Simulation summary

InScO3(11-20) in R3m, #160, 3.4 Å thick layer; MACE-MPA-0 (machine-learned potential); surface energy 0.91 J/m²